Calculated properties

[CCSD(T) on pairs of molecules (with Hartree-Fock, MP2 and D4 for the rest)] cubic silicon tetrafluoride [I-43m]: E_latt from CCSD(T) = 28.3 kJ/mol